The (Mg(Hf)–Y(Hf)) defect complex in monoclinic HfO₂ (charge 0, spin 1/2, about C1 symmetry, nucleus: O with 1 O at 1.32 Å, 1 Hf at 2.26 Å and 1 Y at 2.39 Å, 1.32 Å from the atom with the most spin) was studied in PBEsol on HSE06 geometries, where its isotropic hyperfine parameter a for ¹⁷O equals -20.5 MHz, its ¹⁷O anisotropic HFCC A_aniso (A∥ = A_iso + 2A_aniso) equals -58.4 MHz and its site spin magnetisation (Voronoi-cell integration) equals 0.335 electrons.